Calculated properties

| Crystal | Symmetry | System | Functional | Remark | Result | experimental value |
|---|---|---|---|---|---|---|
| orthorhombic Hf2SnVO8 | Cmm2 | - | PBEsol+SOC | - | largest single-site spin moment (m_max) 0.961 μ_B; maximum absolute local orbital moment 0.032 μ_B | - |
| monoclinic Ba2Sr2AsSe2I | P2/m | - | rev-vdW-DF2 | - | directional harmonic mean hole mass ⟨1/m_h*⟩⁻¹ 0.424 m_e; isotropic shear modulus μ (Hill approximation) 21.43 GPa; Young's modulus E in the Hill approximation 53.32 GPa; Γ-point frequency of the computational cell's topmost phonon branch 148.8 1/cm; ν (Hill average) 0.244; aggregate compressional wave velocity V_P 3.708 km s⁻¹ | - |
| rock-salt BaO | Fm-3m | -2.4% biaxial strain in the (001) plane | DFT (LDA) | - | computed energy gap 1.46 eV | unstrained BaO (Fm-3m): band gap 4.2 eV (single crystal) |
| cubic NaSrAs | F-43m | - | RPA@r2SCAN | - | formation enthalpy -1.01 eV per atom | - |
| Mn5CoPt2 | I4/mmm | - | DFT-PBEsol | doubtful | computed energy gap 0.00 eV | - |
| cubic VRuIrGa | F-43m | at 4.5 GPa | hybrid DFT (HSE06) | - | lowest optical phonon frequency at Γ (imaginary shown as negative) 206.1 1/cm | - |
| monoclinic Sc3SbGa4O12 | P2 | - | HSE06+BSE | - | exciton binding energy (lowest direct state) 0.621 eV; E_X (lowest bright state) 3.422 eV; BSE refractive index at 589 nm 2.137 | - |
| CaPtAl2 | R3m | - | DFT (r2SCAN) | - | formation enthalpy -0.86 eV per atom | - |
| trigonal KBaBiI6 | P312 | - | DFT-PBEsol | - | atomic volume 49.1 Å3/atom | - |
| tetragonal Mg3SnTe4 | P4/mmm | - | hybrid DFT (HSE06) | - | C44 24.95 GPa; ν (Hill average) 0.244; aggregate compressional wave velocity V_P 4.100 km s⁻¹; polycrystalline transverse sound velocity 2.385 km s⁻¹; θ_D from elastic constants 260.2 K | - |
| orthorhombic Al | Cmcm | - | hybrid DFT (HSE06) | - | lowest optical phonon frequency at Γ (imaginary shown as negative) 153.7 1/cm | - |
| tetragonal MnAg2AuS4 | I-42m | +0.5% biaxial strain in the (001) plane | MACE-MPA-0 (machine-learned potential) | doubtful: it relaxed to a cell whose proportions differ from the given one's by over 8% | atomic volume 22.3 Å3/atom | - |